First-principles data

Crystal & Symmetry & System & Functional & Result \\
\hline
La2Ir3Ga & R-3m & neutral Ga-on-Ir antisite, 24-atom cell, from the pure elements & DFT-PBEsol & defect formation energy 0.4 eV \\
Mg3CdZn4O8 & No. 156 & Zn(Mg)[0] center (site 2 of 3), 48-atom cell, from the pure elements & DFT-PBEsol & defect formation energy 2.3 eV \\
Hf4RuZn3 & No. 123 & - & DFT-PBEsol & heat of formation -0.3 eV per atom \\
Ti8C3N2 & No. 12 & Pb(Ti) center (next to 3 C and 1 N), 1 in 16 & DFT-PBEsol & mean density of states in a window of roughly ±0.4 eV centred on EF 0.522 states/eV per atom \\
CaAu6Zn6 & No. 12 & V(Au)[0] center (site 1 of 3), 26-atom cell, from the pure elements & DFT (r2SCAN) & defect formation energy 1.0 eV \\
Sc3Ru2Ir & No. 164 & (10-10) surface, 7.8 Å film & DFT-PBEsol & WF 3.8 eV \\
Cu2Ni3Ge2 & R-3m & (10-11) surface, 10.1 Å film & r²SCAN+rVV10 & mean density of states in a window of roughly ±0.2 eV centred on EF 0.599 states/eV per atom \\
Ru3RhCo3 & No. 160 & (11-20) surface, 6.5 Å film & DFT-PBEsol & net magnetic moment μ 0.6 μB/atom \\
MnRuCoGa & No. 216 & (110) surface, 6.1 Å film & DFT (r2SCAN) & mean density of states in a window of roughly ±0.2 eV centred on EF 0.616 states/eV per atom; spin polarization near EF 13.13 %; largest local spin magnetic moment μ_spin 3.805 μ_B \\
Al7As5Sb2 & No. 160 & Ge(Al) center (site 7 of 7), 1 in 21 & hybrid DFT (HSE06) & computed energy gap between occupied and unoccupied states 0.000 eV \\
antifluorite Mg2Si & - & (111) surface, 11.0 Å film & DFT (r2SCAN) & EA 2.6 eV \\
Au2CuSn3 & No. 63 & - & DFT (r2SCAN) & volume 22 Å3/atom \\